| Crystal | Symmetry | Case | Theory | Remark | Result |
|---|---|---|---|---|---|
| zinc-blende AlAs | - | (110) in-plane biaxial strain of +0.75% | r2SCAN+D3(BJ) | - | strain-induced change in total energy 1.275 meV per atom; half-trace of the in-plane stress tensor (compression negative) 1.236 GPa |
| Mo | Im-3m | +0.75% [110]/[001] shear strain | SevenNet-l3i5 (machine-learned potential) | - | strain-induced change in total energy 0.045 meV per atom; shearing stress 0.121 GPa |
| Mg2Si | Fm-3m | -0.8% strain applied along the [111] axis | PET-MAD-S 1.6 (machine-learned potential) | - | strain-induced change in total energy 0.460 meV per atom; tension-positive uniaxial stress -0.906 GPa |
| zinc-blende BAs | - | +1.2% strain applied along the [111] axis | LDA | - | strain-induced change in total energy 1.987 meV per atom; tension-positive uniaxial stress 4.019 GPa |
| AlBNAs | R3m | +2.4% biaxial strain in the (10-10) plane, other dimensions held | PBEsol | - | strain-induced change in total energy 16.34 meV per atom; half-trace of the in-plane stress tensor (compression negative) 8.428 GPa |
| hcp Mg | P63/mmc | +3% biaxial strain in the (0001) plane, other dimensions held | r²SCAN | doubtful | strain-induced change in total energy 11.91 meV per atom |
| ZnO | F-43m | -3% strain applied along the [111] axis | PBEsol+D3(BJ) | - | strain-induced change in total energy 4.230 meV per atom; tension-positive uniaxial stress -4.366 GPa |
| cubic Li2S | - | biaxially strained by +2.4% in the (111) plane, cell otherwise fixed | SevenNet-0 (machine-learned potential) | - | strain-induced change in total energy 4.453 meV per atom; half-trace of the in-plane stress tensor (compression negative) 1.823 GPa |
| antifluorite Na2Te | - | -3% strain applied along the [001] axis | LDA | - | strain-induced change in total energy 2.522 meV per atom; tension-positive uniaxial stress -0.872 GPa |
| ZnAl2O4 spinel | Fd-3m | +2.4% strain applied along the [001] axis | rigid-ion Morse (force field) | - | strain-induced change in total energy 2.342 meV per atom; tension-positive uniaxial stress 3.437 GPa |
| ScGaN2 | R-3m | (0001) in-plane biaxial strain of +2% | PBE | - | strain-induced change in total energy 11.91 meV per atom; half-trace of the in-plane stress tensor (compression negative) 8.846 GPa |
| Ag | Fm-3m | +1.5% biaxial strain in the (001) plane | revPBE | doubtful: the k-mesh, or the interpolation on it, may be too coarse | strain-induced change in total energy 0.685 meV per atom; half-trace of the in-plane stress tensor (compression negative) 0.497 GPa |
| NaCl-type CaTe | - | biaxially strained by -3% in the (111) plane, cell otherwise fixed | vdW-DF | - | strain-induced change in total energy 16.98 meV per atom; half-trace of the in-plane stress tensor (compression negative) -2.945 GPa |
| GaBAs2 | P-4m2 | +2.4% biaxial strain in the (001) plane, other dimensions held | MS2 | - | strain-induced change in total energy 13.95 meV per atom; half-trace of the in-plane stress tensor (compression negative) 5.023 GPa |
| AlB3N4 | P-4m2 | biaxially strained by -2.25% in the (100) plane, cell otherwise fixed | GFN1-xTB (tight binding) | - | strain-induced change in total energy 17.42 meV per atom; half-trace of the in-plane stress tensor (compression negative) -18.18 GPa |
| cubic CdF2 | - | biaxially strained by +2.4% in the (001) plane, cell otherwise fixed | PBEsol | - | strain-induced change in total energy 9.912 meV per atom; half-trace of the in-plane stress tensor (compression negative) 5.513 GPa |